With WC, we obtain for Mg2Cd2S3Se in Pmm2, orthorhombic an atomic volume of 24.4 Å^3/atom.

Calculations on Mg2SnS4 in P-3m1, trigonal with LDA yield a harmonic mean of the directional hole effective masses of 0.582 m0.